DFT results

| compound | space group | case | method | remark | result |
|---|---|---|---|---|---|
| Ir2CoPt | P4mm | (110) surface, 3.8 Å film | r2SCAN | doubtful: it includes the strain energy of another functional's geometry | surface formation energy 2.62 J m⁻² |
| Ti6Ga2C | P4/mmm | - | r2SCAN | - | N(E) within ~0.4 eV of EF 0.944 states/eV per atom |
| MgRuIrGe | F-43m | (110) slab, 6.4 Å thin film | PBEsol | - | N(E) within ~0.2 eV of EF 0.896 states/eV per atom |
| SnGe6Se3Te4 | Cm | neutral Ge-on-Se antisite (site 1 of 3), 56-atom supercell, elemental reference states | r2SCAN+SOC | doubtful: it includes the strain energy of another functional's geometry | formation energy 1.63 eV |
| Sr2Ag2In | C2/c | (100) slab, 5.1 Å thin film | PET-MAD-S 1.6 (machine-learned potential) | - | surface formation energy 0.60 J m⁻² |
| Ba9In4 | P-1 | neutral In vacancy, 26-atom cell | r2SCAN | - | N(E) within ~0.4 eV of EF 1.060 states/eV per atom |
| SrScIn | P4/nmm | (100) slab, 9.8 Å thin film | r2SCAN+SOC | - | computed band-gap energy 0.16 eV |
| YFeB | P4/nmm | (100) slab, 8.8 Å thin film | PBEsol | - | surface formation energy 2.11 J m⁻² |
| Cu2GeTe3 | Cm | Zn incorporated on the Ge sublattice, sublattice concentration 1/5 | MACE-MPA-0 (machine-learned potential) | - | substitutional energy -0.57 eV |
| KGeH3 | P2_1/m | - | PBEsol | - | electron effective mass m* 0.80 m0 |
| La8SbAs4S3 | R-3m | - | r2SCAN | - | N(E) within ~0.4 eV of EF 0.349 states/eV per atom; VRH shear modulus G 42.20 GPa; E_Hill 105.7 GPa; elastic constant C11 125.2 GPa; elastic constant C12 37.82 GPa; elastic constant C13 51.20 GPa |
| MgVO3 | Cmcm | Sb substituting for Mg, 1 in 6 | r2SCAN | - | M_tot per cell 7 μ_B; largest on-site spin moment 1.514 μ_B |
| PdCuIn4 | I422 | neutral vacant Cu site, 24-atom supercell, elemental reference states | mBEEF | doubtful: it includes the strain energy of another functional's geometry | formation energy 0.48 eV |
| C14 Laves phase ScTc2 | P63/mmc | (10-10) surface, 13.5 Å film | PBEsol | - | N(E) within ~0.2 eV of EF 0.995 states/eV per atom |
| tetragonal NaAlH4 | - | (101) slab, 13.5 Å thin film | HISS | doubtful: it includes the strain energy of another functional's geometry | surface formation energy 0.22 J m⁻² |
| SrCa2In2As4 | C2/m | - | MS1 | - | electron effective mass m* 0.32 m0 |
| ordered Mg0.5Zn0.5Se | P3m1 | P incorporated on the Se sublattice (next to 1 Mg and 3 Zn), sublattice concentration 1/18 | HSE03 | - | computed widest gap in the density of states around EF 2.174 eV; largest on-site spin moment 0.168 μ_B |
| ordered ScCu2Ga1.5Al0.5 | P-4m2 | Ge incorporated on the Al sublattice, sublattice concentration 1/4 | PBEsol | - | substitutional energy 0.07 eV |
| Ga5PAs3Sb | Imm2 | (010) surface, 4.0 Å film | r2SCAN | - | ionization energy 5.00 eV |
| ordered Hf0.5Ti0.5Si2 | Pmma | neutral vacant Si site (site 1 of 4), 48-atom simulation cell | HSE06 | - | N(E) within ~0.4 eV of EF 0.199 states/eV per atom |
| HfTaSi | - | (100) surface slab, thickness ≈ 11 Å, indices referred to the ordered cell | r2SCAN | - | vacuum work function 4.23 eV |
| SrHf3N4 | P63/mmc | - | r2SCAN+rVV10 | - | N(E) within ~0.4 eV of EF 0.239 states/eV per atom |
| K2FeO6I | Fm-3m | neutral vacant O site, 40-atom supercell, elemental reference states | HSE06 | not the ground state; doubtful: it includes the strain energy of another functional's geometry | formation energy 1.29 eV |
| Pb2Sn2S2TeSe | C2/m | - | PET-OMat-S (machine-learned potential) | - | enthalpy of formation -0.44 eV/atom |